1. AgLi$_2$S$_4$Sb in I$\bar{4}$2m: DFT (PBEsol) atomic volume 22 Å3/atom
2. ordered WSe$_{1.25}$S$_{0.25}$Te$_{0.5}$ in P1: SevenNet-0+D3(BJ) (machine-learned potential) atomic volume 21 Å3/atom
3. Hf2N2Se in P63/mmc, +1.5% biaxial strain in the (0001) plane: PET-OMat-S (machine-learned potential) atomic volume 15 Å3/atom
4. disilicon carbide in I$\bar{4}$m2: DFT (PBEsol) atomic volume 13 Å3/atom